Calculated properties

formula, method, remark, fragmentation energy at 0 K [eV]
the gas-phase dissociation ZrCl3(NHtBu)⁻ → ZrCl3⁻ + NHtBu, ωB97M-V//ωB97X-D3(BJ), not checked against measurements; a ground state's spin is unsure, 3.81
gas-phase dissociation AlH2Ph⁺ → AlHPh + H⁺, ωB97M-V//ωB97X-D3(BJ), not checked against measurements, 8.24